First-principles data

TiGe2SiO8 (space group Cmmm, no. 65) (in the SnGe2SiO8 lattice) was studied in r²SCAN, where its mean distance to the nearest neighbour equals 1.865 Å and its mean distance from the Ti site to its 6 nearest neighbours equals 1.970 Å. Within GGA-PBEsol, CaRuC (space group P4/nmm) (at 4.5 GPa) is found to have a density of states within about 0.2 eV of the Fermi level of 0.509 states/eV per atom. NdMgPO (space group R-3m, no. 166) was studied in GGA-PBEsol (remark: doubtful: the gap is so narrow that the bands may be crossed or inverted), where its computed band gap equals 0.05 eV. Pb3MgS4 (space group P4/mmm, no. 123) ((001)-plane biaxial strain: +3%) was studied in GGA-PBEsol (remark: doubtful: the gap is so narrow that the bands may be inverted), where its mean electron mass equals 0.15 m_e. Pd8AuGe2 (space group C2/m, no. 12) was studied in SG4, where its density of states within about 0.4 eV of the Fermi level equals 0.497 states/eV per atom. α-WCl6 (at a pressure of 4.5 GPa) was studied in r2SCAN+D3(BJ), where its hole mass (harmonic mean over directions) equals 0.696 m_e. CrPd8 (space group I4/mmm, no. 139) (spin polarisation off) was studied in LDA, where its density of states within about 0.4 eV of the Fermi level equals 1.534 states/eV per atom. MoCo2Al (space group Fm-3m) was studied in GGA-PBEsol, where its computed band gap equals 0.00 eV.